We ran r²SCAN on CsKAg2ZrS4 in P2 (+2.4% equibiaxial strain in (010), other strain components zero) and found that its calculated band gap is 2.24 eV.

When ZnB2GeO6 in R-3 is calculated with GGA-PBEsol, the calculated band gap is 3.93 eV.

When CaRh2GaSi in I4mm (external pressure of 10 GPa) is calculated with HISS+SOC, the calculated band gap is 0.00 eV.

When BeZnTeS in Pm is calculated with HSE, the calculated band gap is 2.09 eV.

When Sr2Cu2CdO2Se2 in I4/mmm is calculated with GGA-PBEsol, the calculated band gap is 0.00 eV.

When Ca4SSe3 in Cmmm is calculated with r²SCAN, the calculated band gap is 2.53 eV.

When Mg2AlTaO6 in Fm-3m is calculated with QSGW, the calculated band gap is 4.32 eV.

We ran HSE on Pb3Sb2S4Te2 in R-3m and found that its calculated band gap is 0.60 eV.